Calculated properties

## 3R-niobium diselenide
r²SCAN+D3(BJ) results
D(E) averaged from about 0.2 eV below to about 0.2 eV above EF: 0.916 states/eV per atom
Fermi velocity averaged over the Fermi surface: 2.356 10⁵ m/s

## KRbSe (space group Pnma)
HSE06 hybrid DFT results
calculated electronic band gap: 2.83 eV

## rhombohedral KNbO3 (space group R3m), +1% biaxial strain in the (0001) plane
DFT-LDA results
average electronic part of the relative permittivity: 5.233
static refractive index n(0) averaged over directions: 2.288
extraordinary minus ordinary refractive index: -0.129
experiment: unstrained KNbO3 (Amm2): electronic permittivity 4.69, refractive index 2.2 (single crystal, at 633 nm); unstrained KNbO3 (orthorhombic, Amm2): size of the birefringence 0.1789 (single crystal, at 532 nm)

## gold(I) sulfide (space group P2₁/m)
r²SCAN-L results
calculated electronic band gap: 0.23 eV